First-principles data

Calculations on the gas-phase reaction CF3CH2OCF2CHF2⁻ (weakly bound complex) → CHF2CF2O⁻ + CF3CH2 (parent molecule: 1,1,2,2-tetrafluoroethyl 2,2,2-trifluoroethyl ether) with ωB97M-V//ωB97X-D3(BJ) (remark: not checked against measurements) yield an energy of dissociation at 0 K of 0.48 eV.
Calculations on the reaction AsHF⁺(g) → AsH⁺(g) + F(g) with ωB97M-V//ωB97X-D3(BJ) (remark: not checked against measurements) yield an energy of dissociation at 0 K of 4.49 eV.
Calculations on the gas-phase dissociation TiCl(OMe)3⁺ → Ti(OMe)3 + Cl⁺ with ωB97M-V//ωB97X-D3(BJ) (remark: not checked against measurements) yield an energy of dissociation at 0 K of 7.77 eV.
Calculations on the gas-phase dissociation ZrPhCl3⁺ → ZrCl3⁺ + Ph with ωB97M-V//ωB97X-D3(BJ) (remark: not checked against measurements) yield an energy of dissociation at 0 K of 2.39 eV.
With ωB97M-V//ωB97X-D3(BJ), we obtain for the gas-phase dissociation B(allyl)Cl2⁻ → B(allyl)Cl + Cl⁻ (remark: not checked against measurements) an energy of dissociation at 0 K of 1.32 eV.
Calculations on the gas-phase dissociation Hf(NMe2)2(OH)⁻ → Hf(NMe2)(OH) + NMe2⁻ with ωB97M-V//ωB97X-D3(BJ) (remark: not checked against measurements) yield an energy of dissociation at 0 K of 3.42 eV.
With ωB97M-V//ωB97X-D3(BJ), we obtain for formation of the I⁺ fragment ion from gaseous AlFI2⁺ by neutral loss of AlFI (remark: not checked against measurements) an energy of dissociation at 0 K of 3.94 eV.
Calculations on formation of the F⁺ fragment ion from gaseous IrHF⁺ by neutral loss of IrH with ωB97M-V//ωB97X-D3(BJ) (remark: not checked against measurements) yield an energy of dissociation at 0 K of 12.03 eV.